Calculated properties

| compound | space group | system | method | remark | result |
|---|---|---|---|---|---|
| hydrogenated a-SiCN containing 39 atom % H (Si36N22C28H54 supercell) | - | reaction Si-CH3 + H2 → Si-H + CH4 of one molecule with one Si-CH3 bond, at one 1.85 Å bond picked for a low product, with the attacked Si bonded to 2 N and 2 C, and the leaving C to 3 H and 1 Si at angles of 108°, 110° and 114° to the bond | transition-state theory on r²SCAN+rVV10 | not checked against measurements; the glass is a bond-switching model; other bonds change too; may be several orders of magnitude too high; no tunnelling or back reaction | common logarithm of the rate constant in s⁻¹ at T = 25 °C, given a molecule neighboring the bond -37.6; log10 of the rate in s⁻¹, normalized per bond, at the equilibrium gas loading for 1 bar and 25 °C -41.9 |
| zinc-blende SiGe | F-43m | B on Si's site next to interstitial O, an ordered alloy, in its lowest form at each charge | HSE06 | not checked against measurements | Ω_rel for q = -1 with E_F at the valence-band maximum -4.6 Å³; defect relaxation volume in charge state -1 at E_F = E_CBM -1.8 Å³; biaxial strain coefficient of the defect formation energy ((001) plane, tensile positive), lowest value over all orientations, charge state -1, Fermi energy at the valence-band edge 22 meV/%; largest (most positive) strain derivative of the formation energy among defect orientations, (001) biaxial tension, charge state -1, Fermi level at the valence band maximum 37 meV/%; minimum ∂E_form/∂ε over orientations, uniaxial tension along [110] with lateral relaxation, charge state -1, Fermi level at E_v -41 meV/%; maximum strain derivative of the defect formation energy over orientations, uniaxial tension along [110], charge state -1, Fermi level at the VBM 65 meV/% |
| bridged organosilica glass (SiCOH) with 25% CH2 and 75% O bridges (simulated as Si32C16O48H32) | - | reaction Si-C + H2 → Si-H + H-C of one molecule with one Si-C bond, at one 1.88 Å bond picked as typical, with the attacked Si bonded to 2 O and 2 C, and the leaving C to 2 H and 2 Si at angles of 107°, 108° and 118° to the bond | transition-state theory on r²SCAN+rVV10 | not checked against measurements; the glass is a bond-switching model; other bonds change too; no tunnelling or back reaction | common logarithm of the preexponential factor A in s⁻¹ (T = 900 °C, zero-point contribution included) 9.3 |
| SiH4(ads) → SiH3(ads) + H(ads) on Ru(0001) at an O precoverage of 7.9 nm⁻² | - | 1.02 nm² cell | harmonic transition-state theory on rev-vdW-DF2 | this method missed its lab check on clean surfaces' barriers; it may split as it lands | log10 of the forward rate constant in s⁻¹ at 200 °C 13.0; log10 of the forward rate constant in s⁻¹ at 300 °C 13.0; log10 of the forward rate constant in s⁻¹ at 400 °C 13.0 |
| wurtzite ZnO | P63mc | Li on Zn's site next to a vacancy of O, charge -1, atom: Zn with 3 O at 2.02 Å and 2 Zn at 2.67 to 2.68 Å, 1.7 Å from the defect | HSE06 ΔSCF on r²SCAN geometries | such values missed their lab check, which had only other elements | ΔE_B(Zn 2p) relative to the perfect crystal -0.17 eV |
| O at the coincidence interface of Cu(111) with O-terminated α-Al2O3(0001) | - | substituting for Cu 1.7 Å from the interface plane, one solute atom per 0.72 nm², matched at 13:4 surface cells, rotated by 13.9°, Al2O3 strained by -4.2% and -4.2% | r2SCAN | not checked against measurements; an idealized interface, with no sites tried inside the Al2O3; the host has moments that may be an artifact; the solute relaxes over 1 Å off that site | solute binding energy relative to an interstitial site in bulk Cu, negative if bound -0.76 eV |
| PF2* → PF* + F* step on the Ni-terminated δ-Ni2Si(100) slab (axes b < a < c) | - | - | optB88-vdW//rev-vdW-DF2 | not checked against measurements | surface reaction energy ΔE, each adsorbate in its own cell -0.18 eV |
| corundum (alumina) | - | Si-H pair (Si_Al–H_i), charge +1, spin 1/2, about C1 symmetry, nucleus: O with 4 Al at 1.86 to 1.99 Å and 1 H at 2.02 Å, 2.02 Å from the atom with the most spin | HSE06 | this charge is never the stable one | site-projected net spin of p character (PAW sphere) 0.047 electrons |
| (001)-oriented twin boundary within monoclinic HfO2 | - | - | r2SCAN | from thin grains and few k-points, so it can be tenths of an eV off; may depend on the cell's size | highest filled level measured from the bulk valence band maximum -0.07 eV; energy of the lowest empty state relative to the bulk conduction-band edge 0.14 eV |
| a-InGaZnO (In:Ga:Zn = 1:3:6) | - | O atom (bonded to 1 In and 3 Zn; 3.27 Å from the defect) at an O vacancy holding one H (charge -1; as H on metal; the missing O was bonded to 2 Ga and 2 Zn; nearest metals Ga at 1.3 Å, Zn at 1.8 Å, Zn at 2.0 Å, Zn at 3.1 Å and Ga at 3.6 Å) | r2SCAN | not checked against measurements; a learned potential made the glass; metals trap two of the electrons, and in HSE06 such forms are almost never as stable as charge +1; includes a lasting rearrangement of the glass; without the cell's charged background, about 0.2 eV higher per unit of positive charge; with the core hole its sign may differ | initial-state chemical shift of the O 1s binding energy from its mean in the defect-free film 0.55 eV; defect-induced initial-state shift in the O 1s binding energy of the same atom -0.17 eV |
| a-InGaZnO4 cooled at a rate of 3 × 10¹² K/s | - | Zn atom (bonded to 4 O; 3.52 Å from the defect) at interstitial H (charge -1; as H on metal; nearest metals Zn at 1.6 Å, Zn at 1.8 Å, Ga at 3.0 Å, Zn at 3.4 Å and Zn at 3.4 Å) | r2SCAN | such values missed their lab check; a learned potential made the glass; usually not the lowest form at this charge; includes a lasting rearrangement of the glass | QCC C_Q for Zn-67 -23.6 MHz; asymmetry parameter η of the electric field gradient tensor 0.88 |
| reaction HI* + Br* → HBr* + I* on Mo(110) precovered with 6.2 I per nm² | - | 1.12 nm² cell | harmonic transition-state theory on r²SCAN+rVV10//rev-vdW-DF2 | the same calculation in rev-vdW-DF2 missed its lab check on clean surfaces' barriers; only an estimate, as no saddle converged | log10 of the site-normalized forward rate constant in s⁻¹ at unit coverages, 200 °C -6.0; log10 of the site-normalized forward rate constant in s⁻¹ at unit coverages, 300 °C -2.7; log10 of the site-normalized forward rate constant in s⁻¹ at unit coverages, 400 °C -0.5; log10 of the backward rate constant in site⁻¹ s⁻¹ at 300 °C and unit coverages -2.8 |
| Nb on Mo's site beside a vacancy of Se in free-standing monolayer 2H-MoSe2 | - | - | r²SCAN+rVV10+SOC | such values missed their lab check | acceptor ionization energy (−1/0) 0.39 eV; E_CBM - E(−1/0) 1.07 eV; (0/-1) charge transition level relative to the vacuum level -5.09 eV; E(−2/−1) - E_VBM 2.10 eV; E_CBM - E(−2/−1) -0.64 eV; (-1/-2) charge transition level relative to the vacuum level -3.38 eV |
| hydroxylated (111) surface of MgO with a bridging OH coverage of 13.1 nm⁻² | - | surface Mg atom (bonded to 5 O, and to O of the adsorbate; 1.1 Å below the adsorbate-free surface's top heavy atom; one of 3 alike) beside the adsorbed product of the step OH* + MeSO3H → O3SMe* + H2O, coverage 1.09 per nm² | HSE06 ΔSCF on r²SCAN+rVV10 geometries | its lab check passed, but had no case like this; its calibration, in a metal, may not carry over; the product may have lower forms | Mg 2p3/2 core ionization energy (relative to the vacuum level of the surface with no adsorbate, calibrated using one experimental peak) 51.85 eV |
| single Ge atom inserted into an amorphous SiN:H network with 20 at.% H | - | mean over cells' lowest sites | DD-PBE0 on r²SCAN geometries | not checked against measurements; the glass is a bond-switching model; the guest binds to a flaw of the glass in some cells; a charge between them is left out, as it didn't stay on the guest | E(+2/+4) - E_VBM 0.53 eV |
| amorphous SiO2 with 4.1 OH/nm² | - | reaction C5H9O2* + H2O → tBuCOOH + OH* at a full inhibitor layer of pivalic acid (bound by tBuCOOH + OH* → C5H9O2* + H2O; 2.8 per nm²), 1.45 nm² cell, gas at 10 Pa | transition-state theory on HSE06-D3(BJ)//r²SCAN+rVV10 | r2SCAN+rVV10 missed its lab check on layers' densities and losses; a higher saddle may lie on the way; one patch of a glass that a learned potential made; the loss may only thin the layer; the slab has a lower form | log10(r_net / s⁻¹) per site at 150 °C, competing reactions neglected -3.7; log10(r_net / s⁻¹) per site at 250 °C, competing reactions neglected -2.9; log10(r_net / s⁻¹) per site at 350 °C, competing reactions neglected -2.4; log10(r_net / s⁻¹) per site at 450 °C, competing reactions neglected -2.0 |
| a-InGaZnO (In:Ga:Zn = 5:1:6) | - | Zn atom (bonded to 4 O; 3.70 Å from the defect) at an O vacancy (charge +2; the missing O was bonded to 2 In and 2 Zn; nearest metals Zn at 2.0 Å, Zn at 2.4 Å, In at 2.4 Å, In at 2.7 Å and Zn at 3.0 Å) | r2SCAN | not checked against measurements; a learned potential made the glass; without the cell's charged background, about 0.2 eV higher per unit of positive charge; with the core hole its sign may differ | initial-state chemical shift of the Zn 1s binding energy from its mean in the defect-free film 0.32 eV; defect-induced initial-state shift in the Zn 1s binding energy of the same atom 0.27 eV |
| cubic yttrium oxide | - | Ge-N pair (Ge_Y–N_O), charge +4, C1 symmetry, local vibrational mode: the 3rd highest of 4 found about its light atoms | r2SCAN | its lab check passed, but had no case like this | harmonic ¹⁴N → ¹⁵N isotope shift for the defect N atom -6.7 cm-1; harmonic isotopic shift on replacing a nearby ¹⁶O with ¹⁸O -22.1 cm-1 |
| the first transition state in the aqueous cleavage of the Si-N bond of Si(NH2)3-NH2 (a cluster model of silicon nitride) by water (helped by HF) | - | 3 further explicit waters, etchant at 1 mol/L, associative path; at this point: Si-O forms | B3LYP-D4/C-PCM | - | Si-N bond distance (bond to the leaving group) 1.704 Å; imaginary frequency magnitude 128 cm-1; silicon–oxygen separation along the forming bond 2.399 Å; ∠(incoming group···central atom–leaving group) 87 deg |
| bare AlN(10-10) | - | band of the antisymmetric C-H stretch of CH3 bonded to Si (the higher in wavenumber of 2 such; 2 modes per cell) at the reacting site after the step SiMe3(NMe2) → SiMe3* + NMe2*, 0.9 nm² cell | rev-vdW-DF2 | the product may have lower forms | avg. bond length (stretching bonds) 1.098 Å |
| copper | No. 225 | free-standing (111) nanofilm (thickness 1.45 nm), 7 atomic layers | PBEsol on rescaled r²SCAN geometries | - | Fermi-level DOS per atom 0.324 states/(eV atom) |
| a-InGaZnO (In:Ga:Zn = 10:1:1) | - | O atom (bonded to 3 In and 1 Zn at 1.89 to 2.27 Å), defect-free, quenched sample 3 | r²SCAN with semicore states | such values missed their lab check; a learned potential made the glass | NQCC C_Q for ¹⁷O 1.15 MHz |
| Sc4Rh7Ge6 | Im-3m | r2SCAN structure | PBEsol | - | resistivity–mean free path product, constant-λ approximation 20.1 ×10⁻¹⁶ Ω m² |
| gaseous MoCl(NCMe) | - | name: (acetonitrile)chloromolybdenum | ωB97M-V//ωB97X-D3(BJ) | not checked against measurements; a ground state's spin is unsure; spin-contaminated | electron affinity E(optimized neutral) − E(optimized anion) 0.69 eV |